Computed values

Within DFT (PBEsol), an individual Al adatom at the Au(111) B-step with triangular microfacets (remark: the same calculation in r2SCAN+rVV10 missed its lab check on barriers; the adatom is metastable, as it's lower once it enters or rearranges the surface) is found to have a hopping barrier on the upper terrace of 0.112 eV, a hopping barrier along the step's foot of 0.214 eV, a barrier for descending the step by a hop, from its upper edge of 0.304 eV, a Ehrlich-Schwoebel barrier by a hop (descent saddle less terrace saddle) of 0.131 eV, a barrier for descending the step by exchange, from its upper edge of 0.029 eV and a Ehrlich-Schwoebel barrier by exchange (descent saddle less terrace saddle) of -0.144 eV.
a single Pt adatom at a B step (with a triangular microfacet) of Ir(111) was studied in r2SCAN+rVV10 (remark: this method missed its lab check on barriers; the program warned about an electronic state), where its hopping barrier on the upper terrace equals 0.315 eV, its hopping barrier along the step's foot equals 0.910 eV, its barrier for descending the step by a hop, from its upper edge equals 0.451 eV, its Ehrlich-Schwoebel barrier by a hop (descent saddle less terrace saddle) equals -0.039 eV, its barrier for descending the step by exchange, from its upper edge equals 0.996 eV and its Ehrlich-Schwoebel barrier by exchange (descent saddle less terrace saddle) equals 0.506 eV.
a single Rh adatom at an A step (with a square microfacet) of Al(111) was studied in DFT (PBEsol) (remark: the same calculation in r2SCAN+rVV10 missed its lab check on barriers; the adatom is metastable, as it's lower once it enters or rearranges the surface; it may sink or react before it hops), where its hopping barrier on the upper terrace equals 0.212 eV and its hopping barrier along the step's foot equals 0.744 eV.
a single Sb adatom at an A step (with a square microfacet) of Re(0001) was studied in r2SCAN+rVV10 (remark: this method missed its lab check on barriers), where its hopping barrier on the upper terrace equals 0.079 eV, its hopping barrier along the step's foot equals 0.902 eV, its barrier for descending the step by a hop, from its upper edge equals 0.363 eV, its Ehrlich-Schwoebel barrier by a hop (descent saddle less terrace saddle) equals 0.293 eV, its barrier for descending the step by exchange, from its upper edge equals 0.686 eV and its Ehrlich-Schwoebel barrier by exchange (descent saddle less terrace saddle) equals 0.616 eV.
a single Bi adatom at a B step (with a triangular microfacet) of Pt(111) was studied in r2SCAN+rVV10 (remark: this method missed its lab check on barriers; the slab's magnetism may be an artefact), where its hopping barrier on the upper terrace equals 0.274 eV, its hopping barrier along the step's foot equals 0.593 eV, its barrier for descending the step by a hop, from its upper edge equals 0.592 eV, its Ehrlich-Schwoebel barrier by a hop (descent saddle less terrace saddle) equals 0.401 eV, its barrier for descending the step by exchange, from its upper edge equals 0.677 eV and its Ehrlich-Schwoebel barrier by exchange (descent saddle less terrace saddle) equals 0.487 eV.